Simulation summary

## Ir8Pt intermetallic in I4/mmm
DFT (PBEsol) results
density of electronic states g(E) within roughly 0.2 eV on either side of the Fermi level: 1.008 states/eV per atom

## MgHf2C (magnesium hafnium carbide) in R3m, (11-20) surface, film thickness 9.8 Å
DFT (PBEsol) results
density of electronic states g(E) within roughly 0.2 eV on either side of the Fermi level: 0.683 states/eV per atom

## CaCuAl in Pnma, (100) surface, 7.0 Å film
GAM results
remark: doubtful
density of electronic states g(E) within roughly 0.2 eV on either side of the Fermi level: 0.430 states/eV per atom

## Au2Ag2SnBi intermetallic in I4mm, (100) surface, film thickness 4.1 Å
SG4 results
remark: doubtful
density of electronic states g(E) within roughly 0.2 eV on either side of the Fermi level: 0.399 states/eV per atom

## K3Sb2 in C2/c, (110) surface, 19.3 Å film
r2SCAN+rVV10 results
density of electronic states g(E) within roughly 0.2 eV on either side of the Fermi level: 0.479 states/eV per atom

## Ta7Fe6 in R-3m, (10-11) surface, 4.2 Å film
DFT (r2SCAN) results
density of electronic states g(E) within roughly 0.2 eV on either side of the Fermi level: 0.988 states/eV per atom
degree of spin polarisation around EF: -14.52 %
largest on-site spin moment: 2.905 μB

## U2N2Te in I4/mmm, (101) surface, 11.0 Å film
DFT (r2SCAN) results
density of electronic states g(E) within roughly 0.2 eV on either side of the Fermi level: 0.470 states/eV per atom
degree of spin polarisation around EF: 100 %
largest on-site spin moment: 2.043 μB

## W2MoGe3Si3 in I4mm
DFT (PBEsol) results
density of electronic states g(E) within roughly 0.2 eV on either side of the Fermi level: 0.154 states/eV per atom
Hill-averaged shear modulus GH: 170.0 GPa
Young's modulus (Voigt–Reuss–Hill average): 399.7 GPa
c11: 390.0 GPa
c12: 120.7 GPa
c13: 97.42 GPa

## Sc2Pd3Sn2 intermetallic in R3m, (11-20) surface, film thickness 9.1 Å
r2SCAN+SOC results
density of electronic states g(E) within roughly 0.2 eV on either side of the Fermi level: 0.710 states/eV per atom

## TiSnTaS6 in Cm, sheet, 1 layer
rev-vdW-DF2 results
density of electronic states g(E) within roughly 0.2 eV on either side of the Fermi level: 0.299 states/eV per atom

## RuIr intermetallic in Pmma, (001) surface, film thickness 4.7 Å
hybrid DFT (HSE06) results
remark: doubtful
density of electronic states g(E) within roughly 0.2 eV on either side of the Fermi level: 0.743 states/eV per atom

## YIrGa intermetallic in Pnma, (001) surface, film thickness 7.7 Å
HSE03 results
density of electronic states g(E) within roughly 0.2 eV on either side of the Fermi level: 0.731 states/eV per atom

## Sr4In2Ga intermetallic in R-3m, (10-11) surface, film thickness 4.8 Å
WC results
density of electronic states g(E) within roughly 0.2 eV on either side of the Fermi level: 1.575 states/eV per atom

## CaNiAsN in P4/nmm, (100) surface, film thickness 5.5 Å
BEEF-vdW results
density of electronic states g(E) within roughly 0.2 eV on either side of the Fermi level: 0.379 states/eV per atom

## PtPd4Bi intermetallic, (010) thin film, film thickness ~8 Å, plane indexed on the ordered lattice, Au replacing the outermost Pd atoms
hybrid DFT (HSE06) results
density of electronic states g(E) within roughly 0.2 eV on either side of the Fermi level: 0.462 states/eV per atom

## Ti3Pt2PdZn2Al in Amm2
HISS results
density of electronic states g(E) within roughly 0.2 eV on either side of the Fermi level: 0.436 states/eV per atom

## Pt2NiAl4 intermetallic in R-3m, (10-10) surface, film thickness 3.6 Å
DFT (PBEsol) results
density of electronic states g(E) within roughly 0.2 eV on either side of the Fermi level: 0.612 states/eV per atom

## HfPdSi2 (hafnium palladium silicide) in Pmc2_1, (010) surface, film thickness 7.0 Å
DFT (r2SCAN) results
density of electronic states g(E) within roughly 0.2 eV on either side of the Fermi level: 0.655 states/eV per atom

## Ta2Ru5As in Pbam, (100) surface, 13.5 Å film
SCAN+rVV10 results
density of electronic states g(E) within roughly 0.2 eV on either side of the Fermi level: 0.543 states/eV per atom

## TaNiB in Cmcm, (001) surface, 7.6 Å film
DFT (r2SCAN) results
remark: doubtful
density of electronic states g(E) within roughly 0.2 eV on either side of the Fermi level: 0.599 states/eV per atom

## Sr3Al2Si2 (strontium aluminum silicide) in Immm, (010) surface, film thickness 11.9 Å
hybrid DFT (HSE06) results
density of electronic states g(E) within roughly 0.2 eV on either side of the Fermi level: 0.333 states/eV per atom

## SrZnGa2Sn intermetallic in Imm2, (100) surface, film thickness 6.7 Å
DFT (r2SCAN) results
remark: doubtful
density of electronic states g(E) within roughly 0.2 eV on either side of the Fermi level: 0.477 states/eV per atom

## YScCu2Ga2 intermetallic in P-3m1
HSE12 results
density of electronic states g(E) within roughly 0.2 eV on either side of the Fermi level: 0.274 states/eV per atom

## CoAgCu4 intermetallic in P4mm, (110) surface, film thickness 5.5 Å
HISS results
density of electronic states g(E) within roughly 0.2 eV on either side of the Fermi level: 0.227 states/eV per atom
largest on-site spin moment: 2.332 μB